{"formula": "amorphous phase of In-Ga-Zn-O with 4:2:3 cation stoichiometry", "case": "O atom (neighbours Ga at 1.82 Å (which has 4 O), Zn at 2.01 Å (5 O), In at 2.03 Å (5 O)), non-defective cell, melt-quench realization 4", "xc": "HSE06 ΔSCF on r2SCAN geometries", "remark": "not checked against measurements; a learned potential made the glass", "EB(O 1s) − ⟨EB(O 1s, defect-free film)⟩ [eV]": 0.06}
{"formula": "monoclinic TaNi₃", "case": "crystal structure from r²SCAN, cell edges a, b, c in order of increasing length", "xc": "PBEsol + Boltzmann transport with a constant mean free path", "remark": "not checked against measurements", "orbital MR (B ⊥ I, Bλ = 100 T nm, three-axis average) [%]": 1.2, "orbital MR (B ⊥ I, Bλ = 1000 T nm, three-axis average) [%]": 45, "longitudinal Lorentz-force magnetoresistance Δρ/ρ0 (three-axis mean, B × mean free path = 100 T nm) [%]": 0.56, "longitudinal Lorentz-force magnetoresistance Δρ/ρ0 (three-axis mean, B × mean free path = 1000 T nm) [%]": 15}
{"formula": "bare NiSi (010) substrate (Pnma axes, b < a, c)", "case": "Si atom (in FSi; bonded to F, and to Ni and 2 Si of the surface) of reacted SiF2 (split into FSi (on Ni and Si) and F (on Si)), at a coverage of 0.89/nm²", "xc": "RPBE ΔSCF on r2SCAN+rVV10 geometries", "remark": "not checked against measurements; the thin slab distorts; the surface is metastable, as it has a lower form; other products may be lower", "Si 2p3/2 BE shift from Si with 2 bonded F neighbors in SiF₂ vapor (WF of the adsorbate-free surface added) [eV]": -5.49}
{"formula": "gas-phase EI fragmentation pathway RuF(CO)₄ + e⁻ → Ru(CO)₄ + F⁺ + 2e⁻", "xc": "B2GP-PLYP-D3(BJ)//ωB97X-D3(BJ)", "remark": "not checked against measurements", "0 K thermochemical threshold energy [eV]": 20.57}
{"formula": "otherwise H-terminated Ge(001)-(2×1)", "case": "reaction SnH3* → SnH* + H2(g) (elimination from an adsorbed fragment; the group's H leaves with one of its own H atoms) at the two atoms of one dimer (Ge-SnH3 and Ge-H), cell cross-section 2.56 nm² parallel to the surface", "xc": "transition-state theory on ωB97M-V//r2SCAN+rVV10", "remark": "not checked against measurements; a higher saddle may lie on the way; a lower path may exist; the surface rearranged as it relaxed", "log10[k(300 °C)/s⁻¹]": -0.6, "log10[k(400 °C)/s⁻¹]": 1.4, "log10[k(500 °C)/s⁻¹]": 2.9}
{"formula": "rutile MgF₂", "sg": "P4₂/mnm", "case": "Ga on the Mg site (Ga_Mg)", "xc": "r2SCAN with HSE06 band edges", "remark": "a further charge may be stable; this method missed its lab check", "highest stable charge state [e]": 1, "q_min (lowest stable charge state) [e]": -1}
{"formula": "W–Pb pair (neutral atoms, isolated)", "case": "lowest state identified, spin-unrestricted SCF", "xc": "scalar-relativistic r2SCAN", "total spin squared ⟨S²⟩ at an interatomic distance of 1 Å": 0.00, "total spin squared ⟨S²⟩ at an interatomic distance of 1.1 Å": 0.00, "total spin squared ⟨S²⟩ at an interatomic distance of 1.2 Å": 2.01, "total spin squared ⟨S²⟩ at an interatomic distance of 1.3 Å": 2.02, "total spin squared ⟨S²⟩ at an interatomic distance of 1.4 Å": 2.03, "total spin squared ⟨S²⟩ at an interatomic distance of 1.5 Å": 2.26}
{"formula": "e + OsO₂ → O + OsO+ + 2e (dissociative ionization, gas phase)", "xc": "B2GP-PLYP-D3(BJ)//ωB97X-D3(BJ)", "remark": "not checked against measurements; a ground state's spin is unsure", "0 K thermochemical threshold energy [eV]": 15.57}
{"formula": "reaction InH₂Cl(g) → InH₂(g) + Cl(g)", "xc": "PBE0-D3(BJ)//ωB97X-D3(BJ)", "remark": "not checked against measurements", "bond dissociation energy at 0 K [eV]": 4.15}
{"formula": "gaseous BMeI2⁻", "case": "doublet, anion of: diiodo(methyl)borane", "xc": "ωB97X-D3(BJ)", "zero point energy (ZPE) [eV]": 1.104, "lowest harmonic vibrational frequency [cm⁻¹]": 98, "highest harmonic frequency [cm⁻¹]": 3098}
{"formula": "gaseous Rh(CO)(PMe3)", "case": "name: carbonyl(trimethylphosphine)rhodium", "xc": "ωB97X-D3(BJ)", "rhodium–carbon distance (centre to ligand) [Å]": 1.899, "r(Rh-P) [Å]": 2.339, "bond angle ∠(C–Rh–P) [deg]": 179}
{"formula": "isolated slab with 6 metal-atom layers built from bulk P42/nmc Hf₀.₅Zr₀.₅O₂ in the (110) orientation", "case": "2 H₂O adsorbed on each side of the slab per 26 Å² cell, Hf and Zr on alternating planes, indexed to a 3.6 × 3.6 × 5.2 Å bulk cell", "xc": "HSE06 on r2SCAN+rVV10 geometries", "remark": "not checked against measurements; it may have no barrier to the lower form; sensitive to the arrangement of H; only metastable", "magnitude of the vacuum potential step across the slab [eV]": 0.01, "shift in bulk-based ionization potential from the bare-slab value (averaged over both surfaces) [eV]": -2.15}
{"formula": "am-HfO₂ with a surface OH concentration of 6.7 per nm²", "case": "Al atom (bonded to 3 Cl, and to O of the surface) of intact adsorbed AlCl3, at a coverage of 0.84/nm²", "xc": "PBEsol ΔSCF on r2SCAN+rVV10 geometries", "remark": "its lab check passed, but had no case like this; one small patch, and a learned potential made the glass; its calibration, in a metal, may not carry over; a bond of the surface opens", "Al 2p3/2 core ionization energy (relative to the vacuum level of the surface with no adsorbate, calibrated using one experimental peak) [eV]": 79.25}
{"formula": "monoclinic Ga₂O₃", "case": "interstitial N atom (Nᵢ), charge +2, spin 1/2, about C1 symmetry, nucleus: N with 2 O at 1.30 to 1.35 Å and 1 Ga at 1.98 Å, part of the defect and with the most spin", "xc": "r2SCAN on HSE06 geometries", "remark": "in a test radical the isotropic part was over 25% off the all-electron value", "isotropic part of the nitrogen-14 hyperfine tensor [MHz]": 59.9, "nitrogen-14 anisotropic hyperfine parameter (A∥ − a)/2 [MHz]": 39.6}
{"formula": "gas-phase dissociation P(OEt)2⁻ → P(OEt)⁻ + OEt", "xc": "ωB97M-V//ωB97X-D3(BJ)", "remark": "not checked against measurements; a structure keeps a stray imaginary mode", "reaction energy for dissociation at 0 K [eV]": 3.50}
{"formula": "clean TiN(100) surface", "case": "C atom (bonded to O and Ru) of intact adsorbed tricarbonyl(2,3-dimethylbutadiene)ruthenium, at a coverage of 0.86/nm²", "xc": "PBEsol ΔSCF on r2SCAN+rVV10 geometries", "remark": "not checked against measurements", "C 1s core-level shift (work function of the adsorbate-free surface added) with respect to C bound to O and Ru in gaseous Ru(dmbd)(CO)₃ [eV]": -3.65}
{"formula": "vacancy-compensated Ga-doped Hf₀.₅Zr₀.₅O₂ (monoclinic, P21/c) with 12.5% Ga on cation sites and 3.12% vacancies on O sites", "case": "epitaxial constraint: polar phase (111), biaxial strain +2%, orientation of lowest energy for this phase, 1 SQS, Hf₁₄Zr₁₄Ga₄O₆₂", "xc": "r2SCAN+rVV10", "average Z*_Born(Ga) [e]": 3.47, "average Z*_Born(Hf) [e]": 5.12, "average Z*_Born(Zr) [e]": 5.18, "average Z*_Born(O) [e]": -2.55}
{"formula": "H interstitial in amorphous In-Ga-O (In:Ga = 3:1)", "case": "per-site values, averaged", "xc": "DFT-HSE06", "remark": "a learned potential made the glass; not checked against measurements", "lowest single-hop barrier for proton transfer to another O, charge +1 [eV]": 0.56}
{"formula": "hexagonal Ti₂P", "sg": "P-62m", "case": "crystal structure from r2SCAN", "xc": "PBEsol + Boltzmann transport with a constant mean free path", "remark": "the same calculation in r2SCAN missed its lab check", "apparent carrier concentration from the magnitude of the mean Hall coefficient at 295 K [×10²² cm⁻³]": 1.85, "μH/λ at 295 K (mean free path λ in nm) [cm² V⁻¹ s⁻¹]": 1.62}
{"formula": "amorphous Ga-Zn-O with Ga:Zn = 1:1", "case": "Zn atom (bonded to 5 O; 3.76 Å from the defect) at interstitial H (charge -1; as H on metal; nearest metals Ga at 1.6 Å, Zn at 2.4 Å, Ga at 3.0 Å, Ga at 3.2 Å and Zn at 3.3 Å)", "xc": "LAK on r2SCAN geometries", "remark": "such values missed their lab check; a learned potential made the glass; usually not the lowest form at this charge", "⁶⁷Zn NQCC (C_Q) [MHz]": 26.1}
{"formula": "Cl-loss channel forming TaOCl⁻ in DEA to gaseous TaOCl₂", "xc": "PBE0-D3(BJ)//ωB97X-D3(BJ)", "remark": "not checked against measurements", "0 K thermochemical threshold energy [eV]": 3.49}
{"formula": "one CO2 molecule on free-standing pristine hexagonal bilayer SiO2", "xc": "rev-vdW-DF2 on r2SCAN+rVV10 geometries", "remark": "r2SCAN+rVV10 missed its lab check on the few such cases measured; partly strain, at r2SCAN+rVV10's lattice constant", "energy at the top of the permeation barrier, measured from the gas-phase level [eV]": 0.74, "activation energy for permeation from the physisorbed state [eV]": 0.89, "barrier height from the potential well within the aperture to the top of the permeation energy profile [eV]": 0.54}
{"formula": "reactant-side complex (gas-phase ligand exchange, IrCl(CO)₃ + Al(CH₃)₃ → Ir(CH₃)(CO)₃ + Al(CH₃)₂Cl)", "case": "spin multiplicity 1", "xc": "ωB97X-D3(BJ)", "Ir–Cl distance (bond broken in the reaction) [Å]": 2.36, "Ir-Cl MBO (bond broken on reaction)": 0.57, "Al–C distance (bond broken in the reaction) [Å]": 1.98, "Al-C MBO (bond broken on reaction)": 1.01, "d(Ir–C) for the bond formed by the reaction [Å]": 3.54, "MBO of the Ir–C bond that forms in the reaction": 0.00}
{"formula": "amorphous phase of In-Ga-Zn-O with 1:3:2 cation stoichiometry", "case": "Zn atom (neighbours O at 1.89, 2.03, 2.05 and 2.08 Å; nearest metal Ga at 3.01 Å; 4.73 Å from the defect) at an O vacancy (charge +1; the missing O was bonded to 3 Ga; nearest metals Ga at 1.7 Å, Ga at 1.7 Å, Zn at 3.1 Å, Ga at 3.3 Å and Zn at 3.3 Å)", "xc": "DFT-r2SCAN", "remark": "not checked against measurements; a learned potential made the glass; the isotropic part lacks core polarization; this form is never the stable one in HSE06", "a_iso(⁶⁷Zn) [MHz]": 14.3, "smallest-magnitude principal value of the ⁶⁷Zn hyperfine tensor [MHz]": 13.8, "principal ⁶⁷Zn hyperfine coupling constant of intermediate magnitude [MHz]": 13.9, "⁶⁷Zn hyperfine tensor eigenvalue of greatest magnitude [MHz]": 15.2}